Calculated properties

DFT (r2SCAN) run on antifluorite lithium sulfide(110) surface, 4.0 Å slab finished: ionization potential = 5.46 eV
PBE+D3(BJ) run on TaMo3S8 (space group P-6m2), As substituting for S (site 4 of 4), 1 in 24 finished: lattice constant a = 3.196 Å, lattice constant c = 23.88 Å, mean distance from the doped site to its 3 nearest neighbours = 2.542 Å, change in volume per atom = -0.108 %
DFT-PBE run on Ag1 Au1 (space group R3̄m) finished: lattice constant a = 2.921 Å, lattice constant c = 14.46 Å
DFT (r2SCAN) run on calcite-type indium borate finished: theoretical widest gap near the Fermi level = 3.578 eV, theoretical gap between filled and empty levels = 3.578 eV [lab value: band gap 5.3 eV (calcite type, powder)]
PW91 run on TlSe-type thallium indium ditelluride(101) surface, 8.1 Å slab finished: ionization potential = 4.59 eV
DFT-PBEsol run on Hf2TiN3 (space group C2/m) finished: density of states within about 0.4 eV of the Fermi level = 0.379 states/eV per atom
DFT-PBE run on Fe1 Ni3 (space group I4/mmm) finished: density of states within about 0.2 eV of the Fermi level = 1.013 states/eV per atom, mean Fermi velocity = 2.383 10⁵ m/s, spin polarisation near the Fermi level = -68.25 %, largest spin moment on one atom = 2.839 μB [lab value: Fe1 Ni3 (Cu3Au type, Pm-3m): ordered moment 2.97 μB (for Fe, ordered, neutron diffraction)]
PBE+D3(BJ) run on Bi1 Sb1 Se1 Te2 (space group R3m) finished: theoretical band gap = 0.22 eV